DFT results

## grain-boundary diffusion of Sc along the (11-21)[1-100] symmetric tilt boundary of hcp Ru
RPBE results
remark: the same calculation in r2SCAN missed its lab check
diffusion barrier of the Sc_RuV_Ru pair along [1-100]: 1.78 eV
diffusion barrier of the Sc_RuV_Ru pair along [11-2-6]: 1.78 eV

## solid Zr(C5Me5)2H2, molecular crystal, P21212, Z = 8 (primitive cell)
PBE0-D4//rev-vdW-DF2 results
remark: the same calculation in rev-vdW-DF2 missed its lab check on differences between like compounds
static sublimation energy without vibrational contributions: 100.5 kJ/mol
ΔH_sub(298 K) estimated as ΔE_static − 2RT: 95.5 kJ/mol
change in D4 dispersion energy on sublimation (static, gas minus crystal): 114.1 kJ/mol

## Ge(100)-(2×1), with one Br on each dimer atom, etch step (*Ge)2GeBr2 + H2O(g) → (*Ge)GeBr2(OH) + *GeH (H2O breaking the Ge-Ge back bond; once the site has reacted with 1 Br2), 1.28 nm² cell
HSE06-D3(BJ)//r2SCAN+rVV10 results
remark: r2SCAN+rVV10 missed its lab check on barriers; a higher saddle may lie on the way; includes the strain of a crowded layer; one ligand starts as a bridge to another atom; other bonds change too; the saddle covers only a later part of the step
barrier height ΔE‡ above the adsorbed pre-reaction complex: 0.72 eV
E(TS) − E(separated reactants): 0.46 eV
overall activation energy (maximum energy increase from any state to any subsequent state): 0.72 eV

## amorphous In-Zn oxide (In:Zn = 5:1), O atom (neighbours Zn at 1.86 Å (which has 4 O), Zn at 2.01 Å (5 O), In at 2.12 Å (5 O), In at 2.27 Å (5 O); 2.72 Å from the defect) at an O vacancy (charge 0; the missing O was bonded to 2 In and 2 Zn; nearest metals In at 1.6 Å, Zn at 1.9 Å, In at 2.2 Å, Zn at 2.7 Å and In at 3.8 Å), 1 eV broadening, energy scale calibrated to ZnO's measured peak
LAK with a full core hole on r2SCAN geometries results
remark: such values missed their lab check; a learned potential made the glass; it may ionize in a larger cell
oxygen K-edge photoabsorption onset (defined by σ reaching 0.25 Mb): 531.75 eV
absorption-weighted mean photon energy ⟨E⟩ at the O K edge from 528 to 548 eV: 538.63 eV
1st peak energy in O K-XANES (of 2 peaks): 534.3 eV
position of the 2nd of 2 oxygen K-edge absorption peaks: 538.8 eV

## amorphous In-Zn oxide (In:Zn = 2:1), O atom (of a hydroxyl; neighbours Zn at 1.99 Å (which has 4 O), In at 2.30 Å (6 O), In at 2.46 Å (6 O); H at 0.983 Å; 0.98 Å from the defect) at interstitial H (charge +1; as a hydroxyl; nearest metals Zn at 2.4 Å, Zn at 2.6 Å, In at 2.7 Å, In at 2.9 Å and In at 2.9 Å), 1 eV broadening, energy scale calibrated to ZnO's measured peak
LAK with a full core hole on r2SCAN geometries results
remark: not checked against measurements; a learned potential made the glass
O K-edge XANES peak height (absolute cross section, peak 1 of 4): 1.01 Mb
O K-edge absorption cross section at the 2nd of 4 peaks: 1.14 Mb
O K-edge XANES intensity at the top of peak 3 of 4 (as a cross section): 0.86 Mb
O K-edge XAS intensity at the top of peak 4 of 4 (as a cross section): 0.47 Mb

## amorphous In-Zn-O with In:Zn = 1:5, In atom (bonded to 6 O at 2.07 to 2.42 Å), pristine structure from quench run 5
LAK on r2SCAN geometries results
remark: such values missed their lab check, which had only other elements; a learned potential made the glass
¹¹⁵In C_Q: -294 MHz

## α-gallium nitride, pair made of Mg on the Ga site and a vacancy on the Ga sublattice, M_tot = 2 μ_B at q = -2, M_tot = 1 μ_B at q = -3
HSE06 + one-dimensional multiphonon theory results
remark: the pair isn't bound at some charges; from an extrapolated curve; other routes probably dominate; such values missed their lab check badly, and real capture can be far faster
direct non-radiative multiphonon capture cross-section for holes at 300 K, defect initially in charge state -3: 2.3e-23 cm²
direct non-radiative multiphonon capture cross-section for holes at 150 K, defect initially in charge state -3: 6.9e-24 cm²
direct non-radiative multiphonon capture cross-section for holes at 450 K, defect initially in charge state -3: 1.7e-22 cm²
C_p (300 K, direct multiphonon capture, defect charge q = -3 before capture): 2.3e-16 cm³/s
E_a(σ_p) near 300 K, q = -3 before capture: 0.09 eV

## monoclinic HfO2 [P21/c], Ca on Hf's site next to Nb on Hf's site, in its lowest form at each charge
DD-r2SCAN results
remark: the pair may not be bound; the supercell may bias an open shell's anisotropy; not checked against measurements
lowest principal value of the force dipole tensor at defect charge q = -3, Fermi level at the top of the valence band (positive when it dilates the crystal): 11.1 eV
intermediate principal value of the elastic dipole tensor (positive = expansive) for charge state -3, Fermi level at the VBM: 13.4 eV
largest eigenvalue of the defect force-dipole tensor at charge -3, with the Fermi level at the valence band edge (positive when the defect expands the lattice): 26.2 eV

## amorphous In-Ga-Zn oxide (In:Ga:Zn = 4:1:1), In atom (with a share of the trapped electrons; neighbours O at 2.13, 2.23, 2.25 and 2.53 Å; nearest metal In at 2.96 Å; 1.79 Å from the defect) at an O vacancy (charge 0; the missing O was bonded to 4 In; nearest metals In at 1.8 Å, In at 2.1 Å, In at 2.2 Å, In at 2.8 Å and In at 3.5 Å)
DFT-r2SCAN results
remark: such values missed their lab check, which had only other elements; a learned potential made the glass; includes a lasting rearrangement of the glass; the sign means little, as η is near 1
¹¹⁵In C_Q: 274 MHz
asymmetry parameter η of the electric field gradient tensor: 0.91

## niobium [#229], freestanding 3.99 nm (110) film, 17-layer slab at 300 K, current in the [001] direction
PBEsol + non-self-consistent spin-orbit coupling on rescaled r2SCAN geometries results
remark: not checked against measurements; a lower magnetic state may have been missed
conductance per unit width in the ballistic limit: 89.6 G₀/nm
ballistic conductance per unit cross-sectional area: 1.76 ×10¹⁵ S/m²
specific ballistic conductance (G/A) divided by its bulk value: 0.891
conductivity ratio σ/σ_bulk assuming equal, constant relaxation times: 0.815

## hydrogen-covered InN(000-1), reaction GaCH3(g) + H* → GaH(CH3)* (insertion in a surface bond) at a surface N atom, θ(H) = 3/4, in-plane cell area 1.30 nm²
RPBE//r2SCAN+rVV10 results
remark: not checked against measurements
ΔE‡ (from the adsorbed state): 1.15 eV
apparent activation energy (TS relative to the separated reactants): 0.42 eV
backward reaction barrier: 0.89 eV

## isolated slab of 10 cation layers cleaved from bulk rutile GeO2 (P42/mnm) along the (001) plane, 2×2 surface unit cell, area 78 Å², HF adsorbed on both sides, 4 on each
r2SCAN+rVV10 results
remark: not checked against measurements
deviation of the cation interplanar spacing d_1,2 from its bulk value (planes indexed from the surface, averaged over the two film surfaces): -9.9 %
deviation of the cation interplanar spacing d_2,3 from its bulk value (planes indexed from the surface, averaged over the two film surfaces): 5.1 %
deviation of the cation interplanar spacing d_3,4 from its bulk value (planes indexed from the surface, averaged over the two film surfaces): -2.7 %
deviation of the cation interplanar spacing d_4,5 from its bulk value (planes indexed from the surface, averaged over the two film surfaces): 1.8 %
deviation of the cation interplanar spacing d_5,6 from its bulk value (planes indexed from the surface, averaged over the two film surfaces): -1.5 %